Calculated properties

Compound  Case  Theory  Remark  ⁶⁷Zn NQCC (C_Q) [MHz]
amorphous-phase InGaZnO4  Zn atom (bonded to 5 O; 3.03 Å from the defect) at an O vacancy holding two H (charge +2; as one H on metal and a hydroxyl; the missing O was bonded to 3 In and 1 Zn; nearest metals Zn at 1.7 Å, In at 2.2 Å, In at 2.3 Å, In at 2.5 Å and Zn at 3.0 Å)  LAK on r2SCAN geometries  such values missed their lab check; a learned potential made the glass  21.9